Q: What does GGA-PBEsol give for Mn substituting for Ta in TaCo2Cu (Fm-3m) (1 in 8)?
A: The substitution energy is 1.3 eV.

Task: estimate the PET-OMat-S+D3(BJ) (machine-learned potential) result for Pb at the Co position in Au1 Co1 S2 (#194) (sublattice concentration 1/8).
Answer: substitution energy 2.9 eV

Task: estimate the WC result for Ga at the Ge position in Cu2 Ge1 Te3 (#9) (sublattice concentration 1/6) (remark: doubtful: it includes the strain energy of another functional's geometry).
Answer: substitution energy -0.9 eV

Task: estimate the GGA-PBEsol result for P at the Se position in B2 Pb1 Se4 (#97) (sublattice concentration 1/16).
Answer: substitution energy 1.5 eV

Q: What does HSE give for C substituting for Se in rock-salt MgSe (Fm-3m) (1 in 27) (remark: doubtful: it includes the strain energy of another functional's geometry)?
A: The substitution energy is 6.7 eV.

Task: estimate the r²SCAN result for Si at the Ga position (next to 2 As, 1 P and 1 Sb) in As3 Ga6 P1 Sb2 (#5) (sublattice concentration 1/24) (remark: doubtful).
Answer: substitution energy 1.3 eV

Q: What does DFT-LDA give for O at the N position (site 2 of 6) in Al4 Ga1 N6 Sc1 (#156) (sublattice concentration 1/24) (remark: doubtful: it includes the strain energy of another functional's geometry)?
A: The substitution energy is -0.9 eV.

Q: What does r²SCAN give for P at the Se position in Se2 Te3 Y6 (#12) (sublattice concentration 1/6)?
A: The substitution energy is 0.0 eV.

Task: estimate the r2SCAN+SOC result for Pt at the Ir position (site 1 of 2) in Ba1 Ir1 (#194) (sublattice concentration 1/16) (remark: doubtful: it includes the strain energy of another functional's geometry).
Answer: substitution energy -1.0 eV

Q: What does HSE give for As at the N position in N2 Sc1 Zr1 (#166) (sublattice concentration 1/14)?
A: The substitution energy is 4.5 eV.

Q: What does DFT-LDA give for Se at the Sb position (next to 3 Cd and 1 Sb) in Cd3 Sb3 Tl2 (#2) (sublattice concentration 1/12) (remark: doubtful: it includes the strain energy of another functional's geometry)?
A: The substitution energy is -0.3 eV.

Q: What does r2SCAN+SOC give for Zn at the Al position (site 1 of 3) in Al9 Mg5 (#166) (sublattice concentration 1/36) (remark: doubtful: it includes the strain energy of another functional's geometry)?
A: The substitution energy is -0.2 eV.

Task: estimate the SevenNet-l3i5 (machine-learned potential) result for Au at the Ti position in CdI2-type TiTe2 (sublattice concentration 1/9) (remark: doubtful: it includes the strain energy of another functional's geometry).
Answer: substitution energy 2.3 eV

Task: estimate the GAM result for Tl substituting for K in RbKAlF5 (Pmmm) (1 in 4) (remark: doubtful: it includes the strain energy of another functional's geometry).
Answer: substitution energy 1.9 eV

Task: estimate the r2SCAN+D3(BJ)+SOC result for I substituting for Te in Ga4SnSb2Te (I-42m) (1 in 4) (remark: doubtful: it includes the strain energy of another functional's geometry).
Answer: substitution energy 0.9 eV

Q: What does r2SCAN+rVV10 give for Al at the Sn position in Hf2 S3 Se3 Sn1 (#156) (sublattice concentration 1/4)?
A: The substitution energy is -0.6 eV.

Q: What does HSE give for Ge substituting for Ga in TlSe-type InGaTe2 (I4/mcm) (1 in 8) (remark: doubtful: it includes the strain energy of another functional's geometry)?
A: The substitution energy is 1.3 eV.

Task: estimate the r2SCAN+D3(BJ)-ATM result for Se at the P position in As1 In5 P2 Sb2 (#8) (sublattice concentration 1/6) (remark: doubtful).
Answer: substitution energy 0.0 eV

Q: What does LAK give for As at the Zn position (site 2 of 3) in modified spinel Zn2SiO4 (sublattice concentration 1/8) (remark: doubtful: it includes the strain energy of another functional's geometry)?
A: The substitution energy is 5.1 eV.

Task: estimate the BEEF-vdW result for Si at the Ge position in Ge1 Rh3 Y2 (#166) (sublattice concentration 1/4) (remark: doubtful: it includes the strain energy of another functional's geometry).
Answer: substitution energy -0.5 eV

Q: What does r2SCAN+D3(BJ) give for P at the O position (site 4 of 8) in Hf3 O8 Ti1 (#6) (sublattice concentration 1/32) (remark: doubtful: it includes the strain energy of another functional's geometry)?
A: The substitution energy is 7.6 eV.

Task: estimate the r²SCAN result for Sn at the As position (next to 4 Al) in Al3 As2 In1 Sb2 (#156) (sublattice concentration 1/8).
Answer: substitution energy 1.7 eV

Q: What does HSE give for Se at the P position in Ni1 P2 Y1 (#119) (sublattice concentration 1/18)?
A: The substitution energy is 0.1 eV.

Q: What does GGA-PBEsol give for F at the O position (site 1 of 3) in O2 Ru1 (#12) (sublattice concentration 1/24)?
A: The substitution energy is -0.1 eV.

Q: What does optB88-vdW give for Ta at the Zr position in Al1 Pd1 Zr2 (#123) (sublattice concentration 1/16) (remark: doubtful: it includes the strain energy of another functional's geometry)?
A: The substitution energy is 0.7 eV.

Task: estimate the PET-OMAD-S (machine-learned potential) result for Pd substituting for Mo in Mo3Ir (Pm-3n) (1 in 24).
Answer: substitution energy 0.5 eV

Q: What does DFT-LDA give for Cl substituting for Br in CsBeBr3 (R3m) (1 in 27) (remark: doubtful: it includes the strain energy of another functional's geometry)?
A: The substitution energy is -0.4 eV.

Q: What does vdW-DF-cx give for Rh at the Sc position in ScAlO3 perovskite (sublattice concentration 1/8) (remark: doubtful: it includes the strain energy of another functional's geometry)?
A: The substitution energy is 8.6 eV.

Task: estimate the TM result for Sr substituting for In (3-fold site) in In3Se4 (R-3m) (1 in 12) (remark: doubtful: it includes the strain energy of another functional's geometry).
Answer: substitution energy -2.2 eV

Task: estimate the MACE-MPA-0 (machine-learned potential) result for Al at the Zn position (next to 4 Ir and 4 Zn) in Ir1 Ta1 Zn2 (#216) (sublattice concentration 1/16).
Answer: substitution energy -0.9 eV

Task: estimate the rVV10 result for S at the Cl position in Cl1 O1 Y1 (#166) (sublattice concentration 1/8).
Answer: substitution energy 3.2 eV

Q: What does HSE give for Mo at the vanadium position in Al1 Nb6 V1 (#200) (sublattice concentration 1/4)?
A: The substitution energy is -0.2 eV.